orthorhombic NbGa in Cmmm | WC | volume per atom 16.3 Å3/atom
cubic Cs₃OI in Pm3̄m | PET-MAD-S 1.6 (machine-learned potential) | volume per atom 39.8 Å3/atom
tetragonal Sr₄PbSe₅ in I4/m | SOGGA11 | volume per atom 31.2 Å3/atom
monoclinic In₄AlSb₂P₃ in Cm | LDA | volume per atom 27.0 Å3/atom
orthorhombic TiSiO₄ (titanium orthosilicate) in Cmmm | PBEsol | volume per atom 9.1 Å3/atom
rhombohedral Zn₅S₄Se in R3m | PBEsol | volume per atom 19.8 Å3/atom
tetragonal TaNi₂Si₂ in I4/mmm | PBEsol | volume per atom 12.6 Å3/atom
BeTe in F-43m | LDA | volume per atom 21.5 Å3/atom